Computed values

crystal	space group	case	functional	result
MgCs₂H₄	I4/mmm	under biaxial strain of +2.4% in the (100) plane, other dimensions fixed	DFT-r2SCAN	mean NN distance 2.329 angstrom; shortest Mg–neighbor distance in the first coordination shell 1.946 angstrom; maximum first-shell bond length around magnesium 2.198 angstrom
AuScC₂	Amm2	cell parameters taken from ScNiC₂	DFT-r2SCAN	mean NN distance 1.746 angstrom; mean distance between the gold site and the 4 closest atoms 1.919 angstrom
Ga₂BN₂P	Imm2	+2% [001] uniaxial strain, lateral dimensions fixed	DFT-r2SCAN	mean NN distance 1.800 angstrom; shortest P–neighbor distance in the first coordination shell 2.002 angstrom; maximum first-shell bond length around phosphorus 2.002 angstrom
SnNi	P2₁/m	cell parameters taken from CuSn	DFT-PBEsol	mean NN distance 2.572 angstrom; mean distance between the nickel site and the 9 closest atoms 2.714 angstrom
Pd₂Y₂Ge	Immm	cell parameters taken from La₂Pd₂Ge	DFT-r2SCAN	mean NN distance 2.831 angstrom; mean distance between the yttrium site and the 15 closest atoms 3.390 angstrom
AlNiCaSi₂	I4̄m2	cell parameters taken from CaPdAlSi₂	DFT-r2SCAN	mean NN distance 2.602 angstrom; mean distance between the nickel site and the 4 closest atoms 2.477 angstrom
Sn₂Al₂Se₃S	Fmm2	-4.5% [010] uniaxial strain, lateral dimensions fixed	DFT-r2SCAN	mean NN distance 2.470 angstrom; shortest Se–neighbor distance in the first coordination shell 2.396 angstrom; maximum first-shell bond length around selenium 2.420 angstrom
In₂Ga₃As₃Bi₂	R3m	cell parameters taken from In₂Ga₃As₃Sb₂	DFT-r2SCAN	mean NN distance 2.547 angstrom; mean distance between the bismuth site and the 4 closest atoms 2.732 angstrom